Computed values

BaS in P6₃/mmc, No. 194, (11-20) face, 8.7 Å film; HSE06@PBE; calculated direct band gap 3.176 eV [expt.: bulk BaS (NaCl structure, Fm-3m): smallest direct gap 3.94 eV (2 K, at X)]
TiNbO₄ in Cmmm, No. 65, (010) face, 10.2 Å film; r²SCAN; work function Φ 4.21 eV
HfZrSSe₃ in P3m1, No. 156, neutral Hf monovacancy, 24-atom cell; PBE+D3(BJ); average outward breathing displacement of the defect's nearest neighbours -0.055 angstrom; max. displacement of host atoms 0.086 angstrom
Mg₂GeSiN₄ in P2₁, No. 4; GGA-PBEsol; Debye temperature derived from elastic moduli 732.0 K
Ga3PAsSb in Imm2; GGA-PBEsol (remark: doubtful: the gap is so narrow that the bands may be inverted); effective mass of electrons 0.03 m_e
Bi₂Sb₂SeSTe₄, 2D form; r2SCAN+rVV10; conduction band minimum below the vacuum level 4.37 eV
Ag₉InGaBi in P3, No. 143, neutral Ag monovacancy (next to 8 Ag, 1 Bi, 1 Ga and 2 In), 36-atom cell, from the pure elements; PET-OMat-S (machine-learned potential); E_f 0.38 eV
α-MoSi₂, (001) face, 15.6 Å film; GGA-PBEsol; work function Φ 4.49 eV [expt.: MoSi2 (I4/mmm): work function 4.73 eV]
In₂SeS in R3m, No. 160, 2D form, 1 layer; BLYP+D3(BJ) (remark: doubtful); conduction band minimum below the vacuum level 4.49 eV
Ni₃IrGe₂Si₂ in I4mm, No. 107, neutral Ni antisite on the Ir site, 32-atom cell; GGA-PBE; average outward breathing displacement of the defect's nearest neighbours -0.049 angstrom; max. displacement of host atoms 0.076 angstrom
AgGaNBr in R3m, No. 160, (11-20) face, 5.0 Å film; GGA-PBEsol; ionization potential 5.52 eV
GaBNP in Pmn21; r²SCAN; Debye temperature derived from elastic moduli 788.5 K